compound; symmetry; theory; energy of mixing from Ti4C3As and Ti4C3Sb in the R-3m structure [meV/atom]
monoclinic Ti₈C₆SbAs; P2/m, monoclinic; GFN1-xTB (tight binding); 23.46